DFT results

MnCrO2(OH)2 (Pc, #7) | r2SCAN+U | volume per atom: 9.2 Å³/atom
CdI2-type VCl2 | r2SCAN+U+rVV10, by a search for non-collinear orders | net magnetisation with non-collinear spins allowed: 0.00 μB per formula unit